{"formula": "baddeleyite (zirconia)", "case": "complex formed by a substitutional Cl impurity at the O site and a substitutional Nb impurity at the Zr site, charge -1, spin 1/2, on the O site with 3 Zr at a mean 2.09 Å, about C1 symmetry, nucleus: Zr with 6 O at 2.03 to 2.26 Å and 1 Cl at 2.61 Å, 3.62 Å from the atom with the most spin", "xc": "HSE06", "remark": "hardly checked against measurements for such a metal; the isotropic part is numerically unsure by about 3 MHz; the isotropic part lacks core polarization", "⁹¹Zr hyperfine interaction tensor eigenvalue closest to zero [MHz]": -10.3, "intermediate-magnitude principal value of the ⁹¹Zr hyperfine tensor [MHz]": -10.6, "largest-magnitude principal value of the ⁹¹Zr hyperfine tensor [MHz]": -13.0}